Task: estimate the DFT-r2SCAN result for Pd<sub>2</sub>Au<sub>7</sub>CuSn<sub>6</sub> (Pm, no. 6).
Answer: unit-cell edge length a 8.069 angstrom, b-axis lattice constant 4.272 angstrom, c lattice constant 9.472 angstrom and lattice parameter β (conventional cell) 101.8 degrees

Task: estimate the DFT-PBEsol result for a neutral Nb-on-Ge antisite defect (NbGe) (next to 8 Nb and 2 Ta) in TaNb<sub>4</sub>Ge<sub>3</sub> (C2/c, no. 15) (simulation box of 32 atoms).
Answer: density of states N(E) averaged over approximately E<sub>F</sub> ± 0.4 eV 0.603 states/eV per atom